HSE06 on r²SCAN geometries run on heavily selenium-doped AlP (F-43m, 1.5×10²¹ dopant atoms/cm³ on 6.25% of the phosphorus sites), periodic charge-neutral doping, pristine r2SCAN lattice constants, SOC not included (remark: not checked against measurements) finished: penetration of the Fermi level into the conduction band of the impurity-free host with as many electrons in a uniform positive background = 0.548 eV
DFT (r2SCAN) run on Ce-substituted In2O3 (Ia-3, 6.25% of the In sublattice, dopant concentration 1.9×10²¹ cm⁻³), periodically repeated neutral dopants, site with 6 O neighbors and point symmetry 2, r2SCAN lattice constants of the pristine host, no SOC (remark: not checked against measurements; another form is close in energy, and other methods may prefer it; dopant states pin the Fermi level, so the carrier count is an estimate) finished: penetration of the Fermi level into the rigid conduction band of the undoped host filled with as many electrons = 1.007 eV, g(EF) of the undoped host in the rigid-band model at equal electron concentration = 1.3e+21 per eV per cm³
TASK on r²SCAN geometries run on heavily Bi-doped Si3Ge (P-4m2) with 3.12% substitution on the Ge sublattice (3.8×10²⁰ cm⁻³), ordered-alloy model without spin-orbit coupling, periodic arrangement of neutral dopant atoms, undoped bulk r2SCAN cell dimensions (remark: not checked against measurements; the sampled k-points may miss some valleys) finished: penetration of the Fermi level into the conduction band of the impurity-free host with as many electrons in a uniform positive background = 0.350 eV
DFT (r2SCAN) run on In2O3 (cubic, Ia-3) with a substitutional Se content of 9.5×10²⁰/cm³ (3.12% of In lattice sites), periodically repeated neutral dopants, site with 6 O neighbors and point symmetry 1, r2SCAN lattice constants of the pristine host, no SOC (remark: not checked against measurements; another form is close in energy, and other methods may prefer it) finished: penetration of the Fermi level into the rigid conduction band of the undoped host filled with as many electrons = 1.207 eV, g(EF) of the undoped host in the rigid-band model at equal electron concentration = 1.6e+21 per eV per cm³
DFT (r2SCAN) run on Zn2SnO4 (P4122) doped with 3.1×10^21 cm^-3 W on Sn sites (25% substitution), periodic charge-neutral doping, pristine r2SCAN lattice constants, SOC not included (remark: not checked against measurements; dopant states pin the Fermi level, so the carrier count is an estimate) finished: penetration of the Fermi level into the rigid conduction band of the undoped host filled with as many electrons = 0.474 eV, g(EF) of the undoped host in the rigid-band model at equal electron concentration = 7.8e+20 per eV per cm³
HSE06 on r²SCAN geometries run on Sn-doped cubic BN (F-43m) with 6.25% of the B sites substituted (5.3×10²¹ cm⁻³), periodic charge-neutral doping, pristine r2SCAN lattice constants, SOC not included (remark: not checked against measurements) finished: penetration of the Fermi level into the conduction band of the impurity-free host with as many electrons in a uniform positive background = 1.209 eV
LAK on r²SCAN geometries run on Nb-doped ZnO (P63mc, 1.39% of Zn sites substituted, 5.9×10²⁰ cm⁻³), neutral dopant array, unrelaxed cell (undoped r2SCAN lattice), site symmetry m, SOC off (remark: not checked against measurements; another form is close in energy, and other methods may prefer it) finished: penetration of the Fermi level into the rigid conduction band of the undoped host filled with as many electrons = 1.181 eV, g(EF) of the undoped host in the rigid-band model at equal electron concentration = 2e+21 per eV per cm³
DFT (r2SCAN) run on GaN:Hf (P63mc, [Hf] = 1.2×10²¹ cm⁻³, 2.78% of Ga sites), periodic charge-neutral doping, pristine r2SCAN lattice constants, SOC not included (remark: not checked against measurements) finished: penetration of the Fermi level into the rigid conduction band of the undoped host filled with as many electrons = 1.338 eV, g(EF) of the undoped host in the rigid-band model at equal electron concentration = 2e+21 per eV per cm³